LAK on r2SCAN geometries predicts that As-substituted 4H-SiC (P63mc, 6.25% of C atoms replaced, dopant density 3.0×10²¹ cm⁻³) (periodic array of neutral dopants, site beside 4 Si (hexagonal), at the undoped r2SCAN lattice, site symmetry 3m, no spin-orbit coupling) (remark: not checked against measurements; another form is close in energy, and other methods may prefer it; its carriers are neither clearly free nor bound; the valence band edge is ill-defined) has a theoretical mean energy of the second-lowest impurity band in the gap (above the valence band edge) of 2.32 eV, a theoretical bottom of the second-lowest impurity band in the gap (above the valence band edge) of 1.23 eV, a theoretical top of the second-lowest impurity band in the gap (above the valence band edge) of 2.88 eV, a filling of the second-lowest impurity band in the gap of 50 %, a share on As of the second-lowest impurity band in the gap of 9 % and a share on As's neighbors of the second-lowest impurity band in the gap of 33 %.

r²SCAN predicts that an O atom (bonded to 2 Ga and 2 Zn; 3.72 Å from the defect) at interstitial H (charge -1; as a hydroxyl; nearest metals Ga at 2.4 Å, Ga at 2.5 Å, Zn at 2.5 Å, Zn at 3.2 Å and In at 3.4 Å) in underdense amorphous InGaZnO$_4$ of density 4.75 g/cm³ (remark: such values missed their lab check; a learned potential made the glass; metals trap two of the electrons, and in HSE06 such forms are almost never as stable as charge +1; includes a lasting rearrangement of the glass; the sign means little, as η is near 1) has a C_Q(¹⁷O) of -2.21 MHz and a quadrupole asymmetry parameter η of 0.94.